Simulation summary

olivine LiFeAsO4 (Pnma) was studied in r²SCAN, where its calculated gap between filled and empty bands at the mesh's k-points, which can be wider than the band gap (0 if under 0.1 eV) equals 0.64 eV.
hexagonal Er2CoAl3 (P63/mmc) was studied in PBE (remark: 4f levels left out), where its calculated gap between filled and empty bands at the mesh's k-points, which can be wider than the band gap (0 if under 0.1 eV) equals 0.00 eV.
triclinic FeZnTi2O6 (P1) was studied in r²SCAN, where its calculated gap between filled and empty bands at the mesh's k-points, which can be wider than the band gap (0 if under 0.1 eV) equals 0.59 eV.
AgMnTi2F11 (C2/m) was studied in r²SCAN, where its calculated gap between filled and empty bands at the mesh's k-points, which can be wider than the band gap (0 if under 0.1 eV) equals 1.69 eV.
orthorhombic CsScMnF6 (Imma) was studied in r²SCAN, where its calculated gap between filled and empty bands at the mesh's k-points, which can be wider than the band gap (0 if under 0.1 eV) equals 3.39 eV.
orthorhombic manganese orthostannate (Mn2SnO4) (Imma) was studied in PBE+U, where its calculated gap between filled and empty bands at the mesh's k-points, which can be wider than the band gap (0 if under 0.1 eV) equals 0.16 eV.
Within r²SCAN, Na3Sr2VO6 (Fddd) is found to have a calculated gap between filled and empty bands at the mesh's k-points, which can be wider than the band gap (0 if under 0.1 eV) of 2.20 eV.
FeTl2V2O8 (P4bm) was studied in r²SCAN, where its calculated gap between filled and empty bands at the mesh's k-points, which can be wider than the band gap (0 if under 0.1 eV) equals 0.77 eV.
Within r²SCAN, monoclinic double perovskite Pb2CoTeO6 (P21/c) is found to have a calculated gap between filled and empty bands at the mesh's k-points, which can be wider than the band gap (0 if under 0.1 eV) of 1.53 eV.
orthorhombic Eu2Sm9Fe4In9 (Cmmm) was studied in PBE+U (remark: 4f levels left out), where its calculated gap between filled and empty bands at the mesh's k-points, which can be wider than the band gap (0 if under 0.1 eV) equals 0.00 eV.
Within PBE+U, tetragonal Cr9Ag2CuO16 (P-4m2) is found to have a calculated gap between filled and empty bands at the mesh's k-points, which can be wider than the band gap (0 if under 0.1 eV) of 0.00 eV.
Within PBE, orthorhombic SmCoGa (Pnma) (remark: 4f levels left out) is found to have a calculated gap between filled and empty bands at the mesh's k-points, which can be wider than the band gap (0 if under 0.1 eV) of 0.00 eV.
Within PBE, orthorhombic MnCoSi is found to have a calculated gap between filled and empty bands at the mesh's k-points, which can be wider than the band gap (0 if under 0.1 eV) of 0.00 eV.
LiNiVF6 (P42nm) was studied in r²SCAN, where its calculated gap between filled and empty bands at the mesh's k-points, which can be wider than the band gap (0 if under 0.1 eV) equals 1.13 eV.
Cd2FeNi3O8 (R-3m) was studied in PBE+U, where its calculated gap between filled and empty bands at the mesh's k-points, which can be wider than the band gap (0 if under 0.1 eV) equals 0.00 eV.
Within PBE+U, monoclinic Li3Ni4NbO8 (C2/m) is found to have a calculated gap between filled and empty bands at the mesh's k-points, which can be wider than the band gap (0 if under 0.1 eV) of 2.14 eV.
Within PBE+U, rhombohedral Cu5MnF8 (R-3m) is found to have a calculated gap between filled and empty bands at the mesh's k-points, which can be wider than the band gap (0 if under 0.1 eV) of 0.00 eV.
Tb4Mn7Si6 (Im-3m) was studied in PBE (remark: 4f levels left out), where its calculated gap between filled and empty bands at the mesh's k-points, which can be wider than the band gap (0 if under 0.1 eV) equals 0.00 eV.
Within PBE, orthorhombic SmNi2SiC (Cmcm) (remark: 4f levels left out) is found to have a calculated gap between filled and empty bands at the mesh's k-points, which can be wider than the band gap (0 if under 0.1 eV) of 0.00 eV.
orthorhombic TbPr2Ru8Fe3 (Immm) was studied in PBE (remark: 4f levels left out), where its calculated gap between filled and empty bands at the mesh's k-points, which can be wider than the band gap (0 if under 0.1 eV) equals 0.00 eV.
Within PBE, cubic ordered Hf1.5Zr0.5Co (Fd-3m) is found to have a calculated gap between filled and empty bands at the mesh's k-points, which can be wider than the band gap (0 if under 0.1 eV) of 0.00 eV.
Within PBE, Lu4Mn5Fe3 (P63/mmc) is found to have a calculated gap between filled and empty bands at the mesh's k-points, which can be wider than the band gap (0 if under 0.1 eV) of 0.00 eV.
orthorhombic CdZnFe4O8 (Pmmn) was studied in PBE+U, where its calculated gap between filled and empty bands at the mesh's k-points, which can be wider than the band gap (0 if under 0.1 eV) equals 1.80 eV.
monoclinic Mg2MnV2O8 (C2/c) was studied in r²SCAN, where its calculated gap between filled and empty bands at the mesh's k-points, which can be wider than the band gap (0 if under 0.1 eV) equals 1.17 eV.
Within PBE+U, MnHgVO4 (Cmcm) is found to have a calculated gap between filled and empty bands at the mesh's k-points, which can be wider than the band gap (0 if under 0.1 eV) of 0.65 eV.
Within PBE, CoPd4Ga2 (Pnma) is found to have a calculated gap between filled and empty bands at the mesh's k-points, which can be wider than the band gap (0 if under 0.1 eV) of 0.00 eV.
hexagonal YFeNi3B (P6/mmm) was studied in PBE, where its calculated gap between filled and empty bands at the mesh's k-points, which can be wider than the band gap (0 if under 0.1 eV) equals 0.00 eV.
MgPr2Ni2 (P4/mbm) was studied in PBE (remark: 4f levels left out), where its calculated gap between filled and empty bands at the mesh's k-points, which can be wider than the band gap (0 if under 0.1 eV) equals 0.00 eV.
Within r²SCAN, Mn2Ni2Ir2O9 (P-3c1) is found to have a calculated gap between filled and empty bands at the mesh's k-points, which can be wider than the band gap (0 if under 0.1 eV) of 0.00 eV.
Within PBE, V4MnB2Ge (I4/mcm) is found to have a calculated gap between filled and empty bands at the mesh's k-points, which can be wider than the band gap (0 if under 0.1 eV) of 0.00 eV.
Sr3CaMn2O6 (Cm) was studied in r²SCAN, where its calculated gap between filled and empty bands at the mesh's k-points, which can be wider than the band gap (0 if under 0.1 eV) equals 0.00 eV.
orthorhombic Sr4MoVO8 (Cmmm) was studied in r²SCAN, where its calculated gap between filled and empty bands at the mesh's k-points, which can be wider than the band gap (0 if under 0.1 eV) equals 0.00 eV.